compound & system & method & remark & result \\
\hline
silanol-terminated alpha-quartz SiO$_2$ (0001) surface, 9.7 OH nm⁻², all geminal & etch step (*O)2Si(OH)2 + HF(g) + MeOH(g) → (*O)2SiF(OH) + CH3OH(g) + H2O(g) (HF replacing OH, with MeOH as the proton's relay), periodic surface cell, 1.44 nm² in area & r²SCAN+rVV10 & - & zero-point correction to the activation barrier (from the adsorbed state) 0.03 eV; zero-point correction to the transition-state energy (relative to the separated reactants) 0.16 eV; zero-point correction to the co-adsorption energy of both molecules before reaction 0.13 eV; zero-point correction to the reaction energy (from the separated reactants to the separated products) 0.00 eV \\
amorphous InGaZnO4 with 6.9 OH per nm² & reaction O-H* + ZrCp(NMe2)3 → O-Zr(C5H5)(NMe2)2* + HNMe2 (first ligand exchange), 1.16 nm² cell & r²SCAN+rVV10 & one patch of a glass that a learned potential made & zero-point correction to the activation barrier (from the adsorbed state) -0.09 eV; zero-point correction to the transition-state energy (relative to the separated reactants) -0.08 eV; zero-point correction to the adsorption energy before reaction 0.01 eV; zero-point correction to the reaction energy (from the separated reactants to the separated products) 0.01 eV \\
H-precovered InN(0001) & reaction H* + H* → H2(g) (recombinative desorption) at two neighbouring top atoms (In-H and In-H), H on 3 of every 4 surface atoms, 1.30 nm² slab cell & r²SCAN+rVV10 & - & zero-point correction to the activation barrier -0.06 eV; zero-point correction to the reaction energy (to the separated products) -0.07 eV \\
H-terminated Si(110) (one H per surface Si atom) & etch step (*Si)(*SiH)Si(OH)2 + H2O(g) + H2O(g) → (*Si)Si(OH)3 + *SiH2 + H2O(g) (H2O breaking the Si-Si chain bond, with a second H2O as the proton's relay; once the site has reacted with 1 H2O), simulation box with 1.25 nm² in-plane area & r²SCAN+rVV10 & - & zero-point correction to the activation barrier (from the adsorbed state) -0.10 eV; zero-point correction to the transition-state energy (relative to the separated reactants) 0.08 eV; zero-point correction to the co-adsorption energy of both molecules before reaction 0.18 eV; zero-point correction to the reaction energy (from the separated reactants to the separated products) 0.03 eV \\
RuAl(110) bearing 4.0 F per nm² on the terrace & etch step *RuF + *F → RuF2(g) (the Ru is an adatom, and takes F from the terrace), periodic surface cell, 1.00 nm² in area & r²SCAN+rVV10 & r2SCAN+rVV10's magnetism here may be an artefact & zero-point correction to the activation barrier -0.03 eV \\
Si$_{0.5}$Ge$_{0.5}$(100)-(2×1):H (one H per dimer atom) & etch step (*Ge)SiH3 + *Ge-H → *Ge + *Ge + SiH4(g) (SiH4 leaving, with a neighbour's H; once the site has reacted with 2 H2), surface Si with pre-reaction bonds to H of 1.48, 1.48 and 1.49 Å and to Ge of 2.39 Å, of which the 2.39 Å one breaks, lateral cell area 1.22 nm² & r²SCAN+rVV10 & one random arrangement of the alloy & zero-point correction to the activation barrier -0.06 eV \\
otherwise clean InSb(110) & reaction PH3(g) + Cl* → PH2* + HCl(g) (exchange with a surface group; the molecule's H atom bonds to the surface group's Cl atom, and the rest of the molecule stays on the surface) at a surface In atom, a neighbouring Sb bears H, 1.80 nm² cell & r²SCAN+rVV10 & the saddle may be that of another motion & zero-point correction to the activation barrier (from the adsorbed state) -0.08 eV; zero-point correction to the transition-state energy (relative to the separated reactants) -0.01 eV \\
otherwise uncovered (110) surface of AlAs & reaction AsH2* → AsH* + H* (decomposition of an adsorbed fragment; the group's H moves to a surface As atom that is three or more bonds from its site) at two bonded surface atoms (Al-AsH2 and As-H), slab model with a 1.36 nm² lateral cell & r²SCAN+rVV10 & - & zero-point correction to the activation barrier -0.08 eV \\
clean m-HfO$_2$($\bar{1}$11) & ligand transfer O* + Hacnac → O-H* + acnac* (acnac = 4-iminopent-2-en-2-olate), which hands acnac to a top Hf atom (originally bonded to 6 O), periodic surface cell, 1.31 nm² in area & r²SCAN+rVV10 & - & zero-point correction to the activation barrier (from the adsorbed state) -0.13 eV; zero-point correction to the transition-state energy (relative to the separated reactants) -0.10 eV; zero-point correction to the adsorption energy before reaction 0.04 eV; zero-point correction to the reaction energy (from the separated reactants to the product) 0.01 eV \\
β-Si3N4(0001) with 6.0 NH2 and 6.0 NH per nm² & etch step (*N)2(*NH)SiH + HF(g) + H2O(g) → (*N)2SiHF···*NH2 + H2O(g) (HF adding across the Si-N back bond (to *NH), with H2O as the proton's relay), 1.50 nm² cell & r²SCAN+rVV10 & - & zero-point correction to the activation barrier (from the adsorbed state) -0.07 eV; zero-point correction to the co-adsorption energy of both molecules before reaction 0.14 eV \\
Co(0001) clean surface & reaction SiCl4 → SiCl3* + Cl* (dissociative adsorption), slab model with a 0.84 nm² lateral cell & r²SCAN+rVV10 & - & zero-point correction to the activation barrier (from the adsorbed state) -0.03 eV; zero-point correction to the transition-state energy (relative to the separated reactants) -0.03 eV; zero-point correction to the adsorption energy before reaction 0.00 eV \\
HfF$_4$ (100) surface & ligand transfer F* + SiBr4 → Br* + SiFBr3, which hands Br to a top Hf atom (originally bonded to 6 F), periodic surface cell, 1.52 nm² in area & r²SCAN+rVV10 & - & zero-point correction to the activation barrier (from the adsorbed state) 0.00 eV; zero-point correction to the transition-state energy (relative to the separated reactants) 0.02 eV; zero-point correction to the adsorption energy before reaction 0.02 eV \\